The (001) surface of Ba5P4 (Pnma) (8.4 Å film) was studied in hybrid DFT (HSE06), where its CBM depth below vacuum equals 1.2 eV.